1. C₆H₁₀Te₆ in C2, no. 5, at 6 GPa: HSE06+D3(BJ) volume 12.3 Å³ per atom